DFT results

When Mg substituting for Al at the Σ5 (310)[001] symmetric tilt grain boundary in RhAl with the CsCl structure (one solute per 0.84 nm² of GB, occupying the Al site that is most compressed) is calculated with r²SCAN (remark: not checked against measurements), the segregation energy relative to a substitutional site in bulk RhAl (negative = favorable segregation) is 0.48 eV.

When an oxygen vacancy adjacent to a germanium dopant on a zirconium site in monoclinic ZrO₂ in P2₁/c (charge -1, spin 1/2, on the O site with 3 Zr at a mean 2.09 Å, about C1 symmetry, nucleus: O with 3 Zr at 2.07 to 2.13 Å, 2.69 Å from the atom with the most spin) is calculated with HSE, the PAW-sphere p spin population of the atom is 0.016 electrons.

We ran r²SCAN on an oxygen vacancy adjacent to a sodium dopant on a tin site in tetragonal SnO (charge state +1) (remark: such values missed their lab check) and found that its oxygen 1s initial-state core-level shift (CLS) in binding energy with respect to the pristine crystal, for the one atom with the lower value among 2 inequivalent types 2.2 Å from the center of the defect is -0.11 eV, its initial-state ΔE_B(O 1s) w.r.t. perfect crystal (one atom at r = 2.2 Å from defect center, higher-valued of 2 site types at this r) is -0.05 eV, its initial-state O 1s BE shift vs. pristine bulk (one atom, 3.0 Å from defect center) is -0.23 eV, its oxygen 1s initial-state core-level shift (CLS) in binding energy with respect to the pristine crystal, for the one atom with the lower value among 2 inequivalent types 3.2 Å from the center of the defect is 0.21 eV, its initial-state ΔE_B(O 1s) w.r.t. perfect crystal (one atom at r = 3.2 Å from defect center, higher-valued of 2 site types at this r) is 0.27 eV and its initial-state O 1s core-level shift (CLS) in binding energy vs. pristine bulk, mean over 2 atoms 4.1 Å from the defect centre is 0.28 eV.

When a regular Si-Si bond with added Cl (charge 0; spin moment 1 μB; 1.0 Å into the Si from the interface; nearest its centre are Si at 0.9 Å, Cl at 1.7 Å and Si at 1.9 Å) in a stack of atomistic model 2 of SiO₂ on the (001) surface of silicon is calculated with PBEsol on HSE06 geometries (remark: atoms' shifts narrowly missed their lab check; one small model of the interface; the named bond stays whole, and another breaks), the defect-induced Si 2p BE shift in the initial-state approximation (one atom, 0.9 Å from the defect center) is 0.29 eV, the defect-induced Si 2p BE shift in the initial-state approximation (one atom, 1.9 Å from the defect center) is -0.04 eV, the defect-induced O 1s XPS binding energy shift in the initial-state approximation for the one atom of the lower-valued of 2 types located 2.3 Å from the center of the defect is 0.10 eV, the initial-state ΔBE(O 1s) due to the defect (single atom, higher ΔBE of 2 site types 2.3 Å from defect center) is 0.23 eV, the defect-induced O 1s BE shift in the initial-state approximation (one atom, 2.5 Å from the defect center) is -0.03 eV and the defect-induced O 1s BE shift in the initial-state approximation (one atom, 3.1 Å from the defect center) is 0.01 eV.